Simulation summary

| crystal | symmetry | case | method | remark | result |
|---|---|---|---|---|---|
| polar orthorhombic (Pca21) Hf0.5Zr0.5O2 with Al on 12.5% of the cation sites and Nb on 12.5% of the cation sites | - | stress-free, one quasi-random Hf12Zr12Al4Nb4O64 cell, single domain, axis 1 the long one and 3 along the polarization as counted from fluorite | PBEsol | not checked against measurements | stiffness tensor element c44 69 GPa; stiffness tensor element c55 49 GPa; stiffness tensor element c66 91 GPa |
| a-InGaZnO4 model prepared by cooling at 3 K/ps | - | H atom (neighbours In at 1.75 Å (which has 5 O); nearest O at 2.41 and 2.73 Å) at an O vacancy holding one H (charge -1; as H on metal; the missing O was bonded to 2 In and 1 Ga; nearest metals Ga at 1.5 Å, In at 1.8 Å, In at 2.3 Å, Zn at 3.1 Å and Zn at 3.2 Å) | LAK on r2SCAN geometries | such values missed their lab check, which had only other elements; a learned potential made the glass; it may ionize in a larger cell; metals trap two of the electrons, and in HSE06 such forms are almost never as stable as charge +1 | C_Q (e²qQ/h) of ²H 0.061 MHz; EFG asymmetry parameter η 0.08 |
| TiSi(001) slab | Pnma, no. 62 | outer planes as cut: Si/Ti/Ti/Si at depths of 0.0/0.1/1.4/1.5 Å, axes: 6.5 × 3.6 × 5.0 Å | RPBE//rev-vdW-DF2 | not checked against measurements | surface energy γ 2.17 J/m2 |
| a-SiO2 with 4.1 F/nm² | - | ligand transfer F* + AlCl(CH3)2 → CH3* + AlFCl(CH3), which hands CH3 to a top Si atom (originally bonded to 3 O and 1 F), periodic surface cell, 1.45 nm² in area | rev-vdW-DF2//r2SCAN+rVV10 | r2SCAN+rVV10 missed its lab check on barriers; a higher saddle may lie on the way; one patch of a glass that a learned potential made | reaction barrier with respect to the adsorbed reactant 1.23 eV; TS energy relative to separated reactants 0.58 eV; ETS − E_products(ads) 1.74 eV; overall energy barrier, desorption included (largest energy rise from any state to any later state) 1.23 eV |
| bare TiN(100) versus amorphous SiO2 with 4.1 OH per nm² | - | initial uptake of RuO4 after the inhibitor butanethiol (100 Pa; a full layer wherever it stays), precursor pressure of 10 Pa | transition-state theory on rev-vdW-DF2//r2SCAN+rVV10 (no better than guessing on published processes) | this method missed its lab check on sticking probabilities; first steps on ideal surfaces, not a film's selectivity; one patch of a glass that a learned potential made; the limits are for a further step that takes 1 s or no time; the slab has a lower form; this approach missed its lab check on selectivity; uptake on TiN(100) is rough | lower-bound log₁₀ uptake-rate ratio, TiN(100)/SiO2, at 150 °C -2.7; lower-bound log₁₀ uptake-rate ratio, TiN(100)/SiO2, at 250 °C -2.0; lower-bound log₁₀ uptake-rate ratio, TiN(100)/SiO2, at 350 °C -1.6; upper bound of the log10 uptake-rate ratio of TiN(100) to SiO2 at 150 °C 9.8; upper bound of the log10 uptake-rate ratio of TiN(100) to SiO2 at 250 °C 10.3; upper bound of the log10 uptake-rate ratio of TiN(100) to SiO2 at 350 °C 10.7 |
| HF attack on an InF2(H2O)-OIn(OH)2(H2O) cluster representing In2O3 with In–O bond rupture in aqueous medium | - | with 3 extra explicit water molecules and 1 M etchant, route where the new group first attaches to the metal | B3LYP-D4/C-PCM | this method missed its lab check; the metal has fewer neighbors than in many solids, so may react far more easily than its film; the metal may hold too few waters; ωB97M-V's barriers on metals are below measured ones; forms with a further bridge, which can be much lower, were left out | Gibbs free energy increase at 25 °C between the two points that define the ωB97M-V barrier 45.4 kJ mol⁻¹ |
| InGaZnO4:Zr (R3m, 11.1% substitution on the Ga site, [Zr] = 1.4×10²¹ cm⁻³) | - | Ga and Zn ordered into separate layers, periodic impurities in the neutral charge state, lattice vectors from r2SCAN before doping, SOC off | r2SCAN | the same calculation in HSE06 missed its lab check | rigid-band blue shift of the absorption edge of the undoped host at the same electron density 1.350 eV; optical effective mass of the undoped host in the rigid-band approximation at the same electron concentration 0.467 m_0; unscreened plasma frequency ħω_p (rigid-band model of the undoped host, same electron density) 2.01 eV |
| gaseous TiBr3 | - | name: titanium tribromide | ωB97X-D3(BJ) | - | center–ligand internuclear distance R(Ti–Br) 2.333 Å; angle between two Ti–Br bonds 120 ° |
| a free-standing (112) film of 8 cation layers cut from tetragonal (P42/nmc) Hf0.5Zr0.5O2 | - | indexed on a 3.6 × 3.6 × 5.2 Å cell, Hf and Zr in alternate planes, with 3 × (O replaced by NH) on each face per 37 Å² cell | r2SCAN on r2SCAN+rVV10 geometries | not checked against measurements; rough, as the bare film leaves this phase | reaction energy ΔE per replacement of O with NH on the pristine film, consuming NH3 and releasing H2O (negative if favourable) 1.034 eV |
| ordered Ga0.125Al0.875N | Cm, no. 8 | sodium replacing aluminum (NaAl), ordered alloy, Wyckoff position 2a, coordinated by 4 N at an average distance of 1.90 Å | DD-RSH-CAM | this charge state isn't settled | d_min(Na–N), q = +1 2.21 Å; off-center displacement of Na (charge state +1) 0.12 Å; d_min(Na–N), q = -1 2.17 Å; off-center displacement of Na (charge state -1) 0.03 Å; d_min(Na–N), q = -2 2.17 Å; off-center displacement of Na (charge state -2) 0.01 Å |
| aqueous conversion of [Mg(C6H4O2)(H2O)4] (octahedral, singlet, ligand bound by 2 phenolic O) to [Mg(C6H4O2)(H2O)3] (trigonal bipyramidal, singlet, ligand bound by 2 phenolic O) | - | balanced by liquid water; ligand, in any protonation state: catecholate | LC-ωPBE-D3(BJ)/SMD//B3LYP-D4 with no outer waters | not checked against measurements | standard Gibbs energy change at 25 °C 2.7 kJ mol⁻¹ |
| amorphous oxide with a metal composition of In:Ga:Zn = 2:1:1 | - | O atom (bonded to 2 In and 1 Ga; 2.53 Å from the defect) at an O vacancy holding one H (charge -1; as H on metal; the missing O was bonded to 1 In and 2 Ga; nearest metals Ga at 1.8 Å, In at 2.1 Å, Ga at 2.7 Å, In at 3.2 Å and Zn at 3.3 Å) | LAK on r2SCAN geometries | such values missed their lab check; a learned potential made the glass; it may ionize in a larger cell; metals trap two of the electrons, and in HSE06 such forms are almost never as stable as charge +1; includes a lasting rearrangement of the glass | C_Q (e²qQ/h) of ¹⁷O 4.83 MHz |